With r²SCAN+rVV10 with HSE06 band edges, we obtain for a trigonal TiS₂(0001)/cubic SrZrO₃(100) junction a VBO (film relative to the substrate) of 0.467 eV and a CBO (film relative to the substrate) of -3.77 eV. Calculations on the LaScO₃(100)–TiAl(101) interface with r²SCAN+rVV10 with HSE06 band edges yield an n-type Schottky barrier height of 1.43 eV. With r²SCAN+rVV10, we obtain for cubic Ge(100) covered by rock-salt NiO(100) a separation work of 1.11 J m-2, a minimum interfacial distance of 2.40 Å and an interface dipole barrier of -0.176 eV. Calculations on chalcopyrite AgGaTe₂(101) covered by hexagonal WC(11-20) with r²SCAN+rVV10 (remark: this method failed a lab check: work of separation) yield a separation work of 1.85 J m-2. Calculations on a cubic Rb₂O(110)/monoclinic Ga₂Se₃(010) junction with r²SCAN+rVV10 with HSE06 band edges yield a VBO (film relative to the substrate) of 1.03 eV and a CBO (film relative to the substrate) of 1.72 eV. With HSE06 + spin-orbit coupling, we obtain for Al0.125Ga0.875N/GaN on In0.1875Ga0.8125N(0001) a CBO (second layer relative to the first layer) of -0.132 eV, a computed bandgap of the first layer of 3.14 eV and a computed bandgap of the second layer of 2.93 eV. With r²SCAN+rVV10, we obtain for tetragonal ZnSnAs₂(110) covered by cubic PbS(110), coincidence cell 2 a separation work of 0.998 J m-2, a minimum interfacial distance of 2.43 Å and an interface dipole barrier of -0.732 eV. With r²SCAN+rVV10, we obtain for hexagonal Mg(10-11) covered by tetragonal Sn(110), coincidence cell 4 a separation work of 1.42 J m-2, a minimum interfacial distance of 2.87 Å and a contact potential of 0.665 eV. With HSE06 with r²SCAN's spin-orbit shift, we obtain for the CaFI/ZrSSe vdW heterojunction a computed bandgap of the bottom layer of 1.38 eV and a computed bandgap of the top layer of 5.25 eV. Calculations on InSe(0001) [P6₃/mmc] covered by trigonal TiS₂(0001) with r²SCAN+rVV10 yield a separation work of 0.242 J m-2, a minimum interfacial distance of 3.43 Å and an interface dipole barrier of 0.363 eV. With r²SCAN+rVV10, we obtain for the CaCO₃(10−14)–Fe(110) interface an equilibrium interfacial distance d0 of 2.21 Å. With r²SCAN+rVV10, we obtain for rhombohedral LaAlO₃(10-14) covered by cubic Mg₂Ge(110) a separation work of 1.51 J m-2, a minimum interfacial distance of 1.95 Å and an interface dipole barrier of 0.904 eV. With r²SCAN+rVV10 with HSE06 band edges, we obtain for a cubic Ge(100)/tetragonal BaCu₂O₂(001) junction a VBO (film relative to the substrate) of 1.63 eV and a CBO (film relative to the substrate) of -0.285 eV. Calculations on α-W(110) covered by cubic TiN(100), coincidence cell 3 with r²SCAN+rVV10 yield a separation work of 2.69 J m-2, a minimum interfacial distance of 2.16 Å and a contact potential of -2.09 eV. Calculations on ThBC [P4₁22] with r²SCAN+rVV10 yield a G-modulus of 79 GPa and a Young's modulus (Y) of 199 GPa. Calculations on Pnma MoO3(100) on Pm-3m SrTiO3(110) with r²SCAN+rVV10 yield a separation work of 0.328 J m-2, a minimum interfacial distance of 2.71 Å and an interface dipole barrier of 0.214 eV.